First-principles data

CsNa2P in Pmmn, H_i[0], 32-atom simulation cell, with respect to the elemental phases by hybrid DFT (HSE06) (remark: doubtful: it includes the strain energy of another functional's geometry) => defect formation energy 0.5 eV
Mg2Zn3Te5 in I-4m2, Vac_Zn[0] (site 1 of 2), 30-atom simulation cell, with respect to the elemental phases by hybrid DFT (HSE06) (remark: doubtful: it includes the strain energy of another functional's geometry) => defect formation energy 3.7 eV
CaCu6Al6 in C2/m, neutral Al-on-Cu antisite (site 1 of 2), 26-atom cell, from the pure elements by DFT (r2SCAN) => defect formation energy 0.0 eV
W5Mo5Ge6 in P1, Vac_Ge[0] (next to 5 Mo and 5 W), 32-atom simulation cell, with respect to the elemental phases by hybrid DFT (HSE06) (remark: doubtful: it includes the strain energy of another functional's geometry) => defect formation energy 2.1 eV
In5AlAs4Sb2 in P1, neutral As vacancy (site 1 of 4), 24-atom cell, from the pure elements by DFT (r2SCAN) => defect formation energy 2.5 eV
CaAuZn3 in C2/c, Vac_Au[0], 30-atom simulation cell, with respect to the elemental phases by r2SCAN+SOC (remark: doubtful: it includes the strain energy of another functional's geometry) => defect formation energy 1.8 eV
copper germanium telluride in P1, Te_Ge[0] (site 3 of 4), 24-atom simulation cell, with respect to the elemental phases by hybrid DFT (HSE06) (remark: doubtful: it includes the strain energy of another functional's geometry) => defect formation energy 1.6 eV
Mg3Ir2RhIn3 in P-62m, Vac_In[0], 27-atom simulation cell, with respect to the elemental phases by BLYP (remark: doubtful: it includes the strain energy of another functional's geometry) => defect formation energy 0.6 eV